Computed values

| crystal | symmetry | case | method | result |
|---|---|---|---|---|
| TiPdGe | P-62m | +3.6% biaxial strain in the (0001) plane | DFT-HSE06 | softest optical mode frequency at q = 0 (negative if unstable) 65.95 cm⁻¹ |
| Ag2ZnPbTe4 | I-4 | - | DFT (LDA) | softest optical mode frequency at q = 0 (negative if unstable) 32.29 cm⁻¹ |
| Y₃Cu₂Al | P4/mmm | - | DFT-PBEsol | softest optical mode frequency at q = 0 (negative if unstable) 76.85 cm⁻¹ |
| CsIrSe₂ | R-3m | - | SevenNet-l3i5 (machine-learned potential) | softest optical mode frequency at q = 0 (negative if unstable) 49.67 cm⁻¹ |
| CaMnRhP₂ | I-4m2 | - | DFT-HSE06 | softest optical mode frequency at q = 0 (negative if unstable) 182.1 cm⁻¹ |
| Cu2YBiO6 | R3 | - | DFT-PBEsol | softest optical mode frequency at q = 0 (negative if unstable) 111.9 cm⁻¹ |
| Zr3As4 | I-43d | - | DFT-r2SCAN | softest optical mode frequency at q = 0 (negative if unstable) 96.24 cm⁻¹ |
| Y₂TeH₄ | R-3m | - | vdW-DF-cx | softest optical mode frequency at q = 0 (negative if unstable) 111.5 cm⁻¹ |
| CsBiIn₂Br₆ | R3 | - | HISS | softest optical mode frequency at q = 0 (negative if unstable) 26.66 cm⁻¹ |
| Hg₅Zn₂Se₇ | I-4m2 | - | PET-OMat-S (machine-learned potential) | softest optical mode frequency at q = 0 (negative if unstable) 19.76 cm⁻¹; average lattice thermal conductivity at 300 K 1.021 W m⁻¹ K⁻¹; κL (⊥ c, 300 K) 1.187 W m⁻¹ K⁻¹; direction-averaged lattice contribution to the thermal conductivity at 300 K with every element isotopically pure 1.026 W m⁻¹ K⁻¹ |
| Y₂PSb | P4/mmm | - | DFT-r2SCAN | softest optical mode frequency at q = 0 (negative if unstable) 77.79 cm⁻¹ |
| CdIn₂SiO₆ | R3 | +2.25% biaxial strain in the (0001) plane, other dimensions held | DFT-r2SCAN | softest optical mode frequency at q = 0 (negative if unstable) 86.48 cm⁻¹; average high-frequency dielectric constant 4.372; n∞ (orientational average) 2.091 |
| LaYO₃ (lanthanum yttrium oxide) | R-3 | - | DFT-PBEsol | softest optical mode frequency at q = 0 (negative if unstable) 123.3 cm⁻¹; average high-frequency dielectric constant 4.446; n∞ (orientational average) 2.109; refractive index difference ne − no -0.043 |
| BaSrCa₂P₂O | I4mm | +1% uniaxial strain along [001] | HISS | softest optical mode frequency at q = 0 (negative if unstable) 84.11 cm⁻¹ |
| Pb₂SSe | I4₁/amd | at 2 GPa | DFT-r2SCAN | softest optical mode frequency at q = 0 (negative if unstable) 30.87 cm⁻¹ |
| NbWRu₆Si₄ | I4/mmm | - | DFT-PBEsol | softest optical mode frequency at q = 0 (negative if unstable) 69.10 cm⁻¹ |
| F (fluorine) | Fmmm | - | DFT (LDA) | softest optical mode frequency at q = 0 (negative if unstable) -48.99 cm⁻¹ |
| MgLa3Y2 | P4/mmm | -1.5% uniaxial strain along [110] | DFT-PBEsol | softest optical mode frequency at q = 0 (negative if unstable) 49.38 cm⁻¹ |
| Mo₃S₄SeTe | Cm | - | rVV10 | softest optical mode frequency at q = 0 (negative if unstable) 91.70 cm⁻¹ |
| Rb₂Cu₂SSe | Amm2 | - | DFT-r2SCAN | softest optical mode frequency at q = 0 (negative if unstable) 31.57 cm⁻¹; average high-frequency dielectric constant 4.034; n∞ (orientational average) 2.008 |
| AgF₂ (silver difluoride) | P2₁/c | +0.5% biaxial strain in the (001) plane | DFT-PBEsol | softest optical mode frequency at q = 0 (negative if unstable) 54.77 cm⁻¹ |
| KBC | P6₃/mmc | - | PET-MAD-S 1.6 (machine-learned potential) | softest optical mode frequency at q = 0 (negative if unstable) 114.4 cm⁻¹ |
| Mg₂Ti₂Pd | I4/mmm | - | DFT-HSE06 | softest optical mode frequency at q = 0 (negative if unstable) 95.84 cm⁻¹ |
| BaAl₂S₄ (barium thioaluminate) | Ama2 | - | DFT-PBEsol | softest optical mode frequency at q = 0 (negative if unstable) -50.60 cm⁻¹; average high-frequency dielectric constant 4.679; n∞ (orientational average) 2.163 |